1. monoclinic zirconia, complex formed by an O vacancy and a Si-on-Zr substitution, charge -1, spin 1/2, on the O site with 3 Zr at a mean 2.09 Å, about C1 symmetry, nucleus: Zr with 6 O at 2.03 to 2.31 Å and 1 Si at 2.77 Å, 2.77 Å from the atom with the most spin: HSE06 hybrid DFT (remark: the isotropic part lacks core polarization) axial ⁹¹Zr hyperfine coupling b (A∥ = a + 2b) -10.0 MHz
2. ordered Hf0.5Zr0.5O2 in Pc, monoclinic, W-on-Hf substitution, polar orthorhombic phase, Hf and Zr in alternate (001) planes, charge -1, spin 3/2, about C1 symmetry, nucleus: Zr with 7 O at 2.05 to 2.24 Å, 3.41 Å from the atom with the most spin: HSE06 hybrid DFT (remark: hardly checked against measurements for such a metal; the isotropic part lacks core polarization) axial ⁹¹Zr hyperfine coupling b (A∥ = a + 2b) 0.27 MHz